First-principles data

AlN, +2% uniaxial strain parallel to [0001]; DFT (PBE); frequency of the lowest Γ-point optical mode (negative values denote imaginary frequencies): 232.8 cm⁻¹
hexagonal Sn₆Mn₆Sc (space group P6/mmm, no. 191), spin-unpolarized; LDA (VWN) (remark: doubtful: it includes the strain energy of another functional's geometry); E − EFM (FM-initialized reference): 281.2 meV per Mn atom
tetragonal ordered Sr₀.₅Ca₀.₅MnBi₂ (space group P4mm, no. 99), +1.2% uniaxial strain parallel to [100]; DFT (PBE) (remark: not the ground state); spin polarization near EF: -25.04 %; largest local magnetic moment (spin contribution): 3.780 μ_B; strain-induced change in total energy: 0.643 meV per atom; σ (uniaxial, tension positive): 0.634 GPa
trigonal AgKB₂H₈ (space group P3m1, no. 156); DFT (PBEsol); theoretical Eg^dir: 3.165 eV
monoclinic CuAgZr₄ (space group C2/m, no. 12), +1.5% uniaxial strain parallel to [010]; r2SCAN meta-GGA; longest Zr–neighbour distance in the first coordination sphere: 3.602 Å; mean transverse normal strain: -0.506 %
CdSnSSe (space group P4/mmm); MACE-MPA-0 (machine-learned potential); second-order elastic constant C44: 15.76 GPa; Poisson's ratio (Hill): 0.322; speed of sound (longitudinal, polycrystalline): 3.629 km/s; polycrystalline transverse sound velocity: 1.858 km/s; θD^el: 213.7 K
trigonal ordered PtTe₀.₂₅S₀.₇₅Se (space group P3m1, no. 156); DFT (PBE) (remark: doubtful: it includes the strain energy of another functional's geometry); E_f: -0.33 eV/atom
Mg3S2Se (space group P3m1); HSE06 hybrid DFT; theoretical energy gap: 3.76 eV
Hf3Ti5N8 (space group P2/m), +1% biaxial strain in the (001) plane; r2SCAN meta-GGA; theoretical energy gap: 0.00 eV
orthorhombic WTaN₂ (space group Pmm2, no. 25), (010) biaxial strain, ε = +1%; PET-OMat-S (machine-learned potential) (remark: without LO-TO splitting); maximum zone-center phonon frequency (no LO-TO splitting): 573 cm⁻¹
Mn2GaAl2 (space group P4/m); DFT (PBE); net spin moment: 0.96 Bohr magnetons per atom
HfTi3O8 (space group C222); RPBE (remark: doubtful); hole effective mass mh* harmonically averaged over directions: 2.815 m_0